First-principles data

| Formula | Space group | Theory | Bulk elastic modulus [GPa] |
|---|---|---|---|
| Al₂AgTe₄ | P4̄2m, no. 111 | r2SCAN | 32 |
| Nb₃CaBa₂O₉ | P3̄m1, no. 164 | MACE-MPA-0 (machine-learned potential) | 165 |